Calculations on Na on Si's site in HfSiO4 (space group I41/amd) with G₀W₀@r2SCAN + r2SCAN relaxation energies (remark: an unsure finite-size correction; the host's gap may be too narrow; the carriers probably lie mostly on the host's atoms; not converged with the cell's size; not checked against measurements) yield a transition level above valence band (-2/-3) of 2.65 eV.

With r2SCAN with HSE06 band edges, we obtain for cobalt substituting for tantalum (Co_Ta) in B-tantala (space group C2/c) (remark: less sure for a partly filled d or f shell; the host's gap is unsure; this method missed its lab check) a transition level above valence band (+3/0) of 1.02 eV, a transition level below conduction band (+3/0) of 3.72 eV, a transition level above valence band (-2/-3) of 2.75 eV and a transition level below conduction band (-2/-3) of 1.99 eV.

With HSE06, we obtain for an interstitial cobalt atom (Co_i) in HfZrO4 (HZO) (space group Cmmm) (remark: a lower state may be missing; less sure for a partly filled d or f shell; the host's gap may be too narrow; this method missed its lab check) a transition level above valence band (+3/+2) of 1.48 eV, a transition level below conduction band (+3/+2) of 3.88 eV, a transition level above valence band (+2/+1) of 3.23 eV, a transition level below conduction band (+2/+1) of 2.13 eV, a transition level above valence band (+1/-1) of 4.99 eV and a transition level below conduction band (+1/-1) of 0.37 eV.

With DD-r2SCAN, we obtain for the magnesium–carbon complex (Mg_Al–C_Al) in α-aluminum oxide (in its lowest form at each charge) (remark: not checked against measurements) a transition level above valence band (0/-1) of 6.07 eV, a pressure coefficient of the transition level's height above the valence band (0/-1) of -9 meV/GPa and a pressure coefficient of the transition level's depth below the conduction band (0/-1) of 59 meV/GPa.

Calculations on the fluorine–arsenic complex (F_N–As_N) in wurtzite gallium nitride (net spin 0 μB at charge +2 and 1 μB at charge +1, in a metastable form at charge +2) with r2SCAN (remark: one charge is never the lowest (negative U); this method missed its lab check) yield a transition level above valence band (+2/+1) of 1.82 eV and a transition level below conduction band (+2/+1) of 0.54 eV.

Calculations on the lithium–copper complex (Li_i–Cu_Ga) in zinc-blende gallium arsenide (in its lowest form at each charge) with HSE06 yield a transition level above valence band (0/-1) of 0.14 eV, a pressure coefficient of the transition level's height above the valence band (0/-1) of 0 meV/GPa and a pressure coefficient of the transition level's depth below the conduction band (0/-1) of 117 meV/GPa.

Calculations on nitrogen substituting for oxygen (N_O) in monoclinic zirconium dioxide (space group P21/c) (on the O site with 3 Zr neighbours at a mean 2.09 Å, net spin 1 μB at charge +4 and 0 μB at charge +3, in a metastable form at charge +3) with HSE06 (remark: it has rearranged away from the named sites; one charge is never the lowest (negative U)) yield a transition level above valence band (+4/+3) of 1.84 eV and a transition level below conduction band (+4/+3) of 3.45 eV.

With HISS, we obtain for titanium substituting for yttrium (Ti_Y) in cubic yttria (on the Y site with 6 O neighbours at a mean 2.28 Å, net spin 1 μB at charge 0 and 2 μB at charge -1) (remark: this method missed its lab check) a transition level above valence band (0/-1) of 5.75 eV and a transition level below conduction band (0/-1) of 0.67 eV.